Crystal	Case	Functional	Remark	Result
β-gallia	Re_Ga defect, charge +1, spin 3/2, on the Ga site with 6 O at a mean 2.00 Å, about Cs symmetry, nucleus: Ga with 6 O at 1.91 to 2.14 Å, 3.15 Å from the atom with the most spin, mean of 2 alike	r2SCAN on HSE06 geometries	-	e²qQ/h for ⁶⁹Ga 11.5 MHz; ∫(ρ↑ − ρ↓) dV over the atom's Voronoi cell 0.009 electrons
amorphous In-Ga oxide (In:Ga = 3:1)	In atom (bonded to 6 O; 3.70 Å from the defect) at an O vacancy holding one H (charge +1; as H on metal; the missing O was bonded to 3 In and 1 Ga; nearest metals In at 2.1 Å, Ga at 2.2 Å, In at 2.2 Å, In at 2.5 Å and In at 3.4 Å)	HSE06 on r2SCAN geometries	such values missed their lab check, which had only other elements; a learned potential made the glass	indium-115 quadrupolar coupling C_Q 172 MHz